Computed values

adsorbed layer of chlorine atoms on the mixed Mo–N termination of beta-Mo₂N(001), slab area 1.08 × 10⁻¹⁴ cm² per cell by RPBE//rev-vdW-DF2 (remark: not checked against measurements) => ΔEf per adsorbate at 10.2 nm^-2 vs. Cl₂(g), mean -1.62 eV, ΔEf per adsorbate at 11.1 nm^-2 vs. Cl₂(g), mean -1.49 eV
Cd-doped orthorhombic Pbcn HfO₂ with 3.12% of cation sites doped and charge-compensating O vacancies on 1.56% of O sites, no applied stress, one SQS realization with cell contents Hf₃₁CdO₆₃ by r²SCAN+rVV10 (remark: not checked against measurements) => shortest lattice parameter of the pseudocubic cell 4.911 Å, pseudocubic lattice parameter bpc, with apc ≤ bpc ≤ cpc 5.212 Å, largest of the three pseudocubic cell lengths 5.704 Å
Cl-covered Ge(111), reaction AsH3(g) + Cl* → AsH2* + HCl(g) (exchange with a surface group; the two bonds swap partners) at a surface Ge atom, 1.25 nm² cell by transition-state theory on HSE06-D3(BJ)//r²SCAN+rVV10 (remark: not checked against measurements) => log rate (base 10, s⁻¹ per free site) with the gas at 1 Torr as the initial state, at 300 °C -9.6, log rate (base 10, s⁻¹ per free site) with the gas at 1 Torr as the initial state, at 400 °C -7.9, log rate (base 10, s⁻¹ per free site) with the gas at 1 Torr as the initial state, at 500 °C -6.6, log₁₀ of the first-order rate constant for reaction from the adsorbed state, in s⁻¹, at 300 °C -2.6
gas-phase atomization of BN to N + B, parent molecule: boron mononitride by CCSD(T)//ωB97X-D3(BJ) (remark: not checked against measurements) => bond cleavage energy at 0 K 4.33 eV
adsorbed Ru(CH₂CHCHCH) on Ru(0001) by r²SCAN+rVV10//rev-vdW-DF2 (remark: the same calculation in rev-vdW-DF2 missed its lab check) => formation energy, ΔE_form, using solid Ru, CH₄ gas and H₂ gas as references 4.42 eV
Na–Ar pair (neutral atoms, isolated), lowest-energy electronic solution found, classical scattering integral over the repulsive part of the pair potential, Ar impact on Na at rest, energy as E_lab by scalar-relativistic r²SCAN (remark: not checked against measurements) => nuclear stopping cross-section εn at an incident energy of 274 eV 362 eV Å², nuclear stopping cross-section εn at an incident energy of 821 eV 553 eV Å², nuclear stopping cross-section εn at an incident energy of 2738 eV 850 eV Å², nuclear stopping cross-section εn at an incident energy of 8213 eV 1020 eV Å²
cubic NiSi₂ (nickel disilicide) (space group Fm3̄m), freestanding NW (wire axis ∥ [100], D = 1.66 nm), 90 atoms/cell, cell formula Ni₃₀Si₆₀ by RPBE on rescaled r²SCAN geometries (remark: not checked against measurements) => formation energy per atom relative to the parent bulk crystal at 0 K 0.222 eV per atom, effective surface energy γ_eff at 0 K (excess energy per nominal area) 1.10 J/m²
dehydrated a-SiO₂ surface carrying free OH groups (1.4 per nm²) alongside strained, exposed Si atoms, C atom (in C6H10; bonded to 2 C, and to Si of the surface) of reacted 3-hexyne (inserted into a surface Si-O bond), surface coverage 0.69 nm⁻² by PBEsol ΔSCF on r²SCAN+rVV10 geometries (remark: not checked against measurements; one small patch, and a learned potential made the glass; the surface is metastable, as it has a lower form; other products may be lower) => core-level C 1s binding-energy shift (relative to C bonded to 2 C in gaseous hexyne) -0.47 eV